{"formula": "CaMgFeTe₃", "sg": "No. 2", "xc": "r2SCAN meta-GGA", "calculated E_g [eV]": 0.00}
{"formula": "ordered Mg₀.₂₅Cd₀.₂₅Zn₀.₅O", "sg": "No. 121", "xc": "G0W0@HSE06", "smallest direct quasiparticle gap from G0W0 on top of HSE06 [eV]": 3.43, "smallest vertical gap relative to the band gap E_g, both from HSE06-based G₀W₀ [eV]": 0.00}